Simulation summary

formula	space group	system	theory	remark	result
O vacancy near the interface of amorphous Al₂O₃ on single-layer WSe₂	-	2.5 Å into the amorphous Al2O3 from interface 2, at a site bonded to 3 Al	TASK	one site in one model; not converged with the cell's size; a lower structure may be missing; the same calculation in HSE06 missed its lab check	effective U for charge state +1 -0.89 eV
germanium-doped cubic BN (space group F-43m), 1.56% N-site substitution, 1.3×10²¹ cm⁻³	-	periodic array of neutral dopants, at the undoped r2SCAN lattice, site symmetry 3m, no spin-orbit coupling	HSE06 on r2SCAN geometries	not checked against measurements; another form is close in energy, and other methods may prefer it	atom-projected weight of Ge at the conduction band edge E_C 2.1 %; spin splitting at the bottom of the conduction band (E_minority − E_majority) 0.016 eV
formation of [IrH(GeH₃)(acac)(CO)₂] by gas-phase oxidative addition of GeH₄ to [Ir(acac)(CO)₂]	-	acac: acetylacetonate	transition-state theory with Eckart tunneling on ωB97M-V//ωB97X-D3(BJ)	this method missed its lab check on rates; may be far slower at low pressure	log10 k at 100 °C (high-pressure limit, k in cm³ molecule⁻¹ s⁻¹) -22.9; log10 k at 200 °C (high-pressure limit, k in cm³ molecule⁻¹ s⁻¹) -20.9; log10 k at 300 °C (high-pressure limit, k in cm³ molecule⁻¹ s⁻¹) -19.6; log10 k at 400 °C (high-pressure limit, k in cm³ molecule⁻¹ s⁻¹) -18.6
aqueous-phase ligand exchange between [TaO(OH)₃(H₂O)₂] and C₅H₉NO₂ yielding [Ta(C₅H₉NO₂)(OH)₅] + H₂O	-	ligand, in any protonation state: L-prolinate	ωB97M-V/C-PCM//B3LYP-D4 with no outer waters	not checked against measurements, and ωB97M-V/SMD's mean absolute error on binding constants is 9.3 log units	decimal logarithm of the equilibrium constant K at 25 °C 7.1
ZB InP	-	In(P), charge +4	r2SCAN meta-GGA	-	average net Bader charge of 3 phosphorus atoms at a distance of 5.0 Å from the defect centre -0.80 e
a shorted capacitor of polar (Pca21) Hf0.5Zr0.5O2 (001) between Ti-ended TiN(111) electrodes	-	8 cation planes thick, ordered alloy, rock-salt TiN strained to fit the film, abrupt single-domain model, polarization counted from cubic fluorite, with 1/2 H added for each outermost cation at its top interface, polarized away from the top interface	PBEsol on r2SCAN+rVV10 geometries	not checked against measurements; the film became distorted at an interface; the reference film became distorted at an interface	n-type Schottky barrier shift at the top interface with respect to the stoichiometric case 0.08 eV
the reaction Rh(acac)(CO)2* → Rh(CH3C(O)CHC(CH2)O)(CO)2* + H* on Rh(111) precovered with 5.1 C2H5 per nm²	-	1.57 nm² cell, acac: acetylacetonate	rev-vdW-DF2	the barrier may be too high, as the path starts above the reactants' lowest state	C–H distance in the transition state, breaking bond 1.53 angstrom; magnitude of the imaginary frequency at the transition state in the rigid-slab approximation 893 1/cm; net Bader charge of the adsorbate at the transition state -0.71 e; ΔZPE‡ (forward) -0.16 eV
one Au adatom on the Pt(111) surface biaxially compressed by 3%	-	-	transition-state theory on RPBE	not checked against measurements; the adatom is partly embedded, or the surface buckles under it; probably depends on the cell's size; the prefactor is assumed, and may be tenfold off	Γ_hop per path in the easiest direction at 25 °C 5e+10 s⁻¹; Γ_hop per path in the easiest direction at 100 °C 1.6e+11 s⁻¹
hydroxylated monoclinic ZrO₂(-111) with 2.3 terminal OH, 2.3 bridging OH and 2.3 H₂O per nm²	-	reaction O-H* + ZrCp(NMe2)3 → O-Zr(C5H5)(NMe2)2* + HNMe2 (first ligand exchange), 1.33 nm² cell	r2SCAN+rVV10	not checked against measurements; includes a rearrangement after desorption	desorption energy of the gaseous product -0.29 eV
InN(10-10) surface without adsorbates	-	reaction N2H4(g) → NH2* + NH2* (dissociative adsorption; NH2 goes to the N atom and NH2 to the In atom) at two bonded surface atoms (bare In and bare N), 1.61 nm² cell	transition-state theory on HSE06-D3(BJ)//r2SCAN+rVV10	r2SCAN+rVV10 missed its lab check on barriers; a higher saddle may lie on the way	log10 of the reaction rate per free site in s⁻¹ from the gas at 1 Torr and 550 °C -7.2; log10 of the reaction rate per free site in s⁻¹ from the gas at 1 Torr and 700 °C -5.3; common logarithm of the rate constant in s⁻¹ for the adsorbed reactant to cross the barrier at 400 °C -10.8; common logarithm of the rate constant in s⁻¹ for the adsorbed reactant to cross the barrier at 550 °C -5.8; common logarithm of the rate constant in s⁻¹ for the adsorbed reactant to cross the barrier at 700 °C -2.3
reaction Al(C2H5)2(dmap)* → Al(C2H5)(dmap)* + C2H5* on Al-terminated Ni2Al3(10-11)	-	dmap: 1-dimethylamino-2-propoxide	RPBE//rev-vdW-DF2	this method puts whole depositions too far uphill	reaction energy relative to isolated adsorbed species, without coadsorbate interactions -0.89 eV
cubic HfC	Fm-3m	vacancy-assisted Y migration, on Hf's site, paired with a vacancy of Hf	r2SCAN meta-GGA	-	net atomic charge of Y from Bader analysis, lowest-energy state 1.74 e; Y magnetic moment in the lowest-energy configuration 0.09 Bohr magnetons; ΔV_rel (ground state) 7.4 Å^3; d_min(Y-C) in the lowest-energy configuration 2.39 angstrom